1. TiN(100) (bare) versus OH-terminated a-SiO2 at 4.1 per nm², initial uptake of tricarbonyl(trimethylenemethane)ruthenium after the inhibitor thiophene (100 Pa; a layer with a one-molecule gap in each cell wherever it stays), precursor partial pressure 10 Pa: transition-state theory on r2SCAN+rVV10 (no better than guessing on published processes) (remark: this method missed its lab check on sticking probabilities; first steps on ideal surfaces, not a film's selectivity; one patch of a glass that a learned potential made; the limits are for a further step that takes 1 s or no time; the reference surface relaxed to a lower form; the slab has a lower form; this approach missed its lab check on selectivity) lower limit of log10 of the uptake rate on TiN(100) over that on SiO2 at 250 °C 3.7, lower limit of log10 of the uptake rate on TiN(100) over that on SiO2 at 350 °C -5.1, upper bound of the log10 uptake-rate ratio of TiN(100) to SiO2 at 250 °C 8.7, upper bound of the log10 uptake-rate ratio of TiN(100) to SiO2 at 350 °C 6.4